V4AuGaC2 (space group P-6m2) by DFT (r2SCAN) => mean interband ε2 from 800 to 2500 nm 41
Ba2Ag3SnBi4 (space group P-4m2) by r2SCAN+rVV10 => mean interband ε2 from 800 to 2500 nm 15
CuPd2Te6 (space group P-31m) by r2SCAN+rVV10 => mean interband ε2 from 800 to 2500 nm 61
LaYGa2Al2 (space group P-3m1) by DFT (r2SCAN) => mean interband ε2 from 800 to 2500 nm 16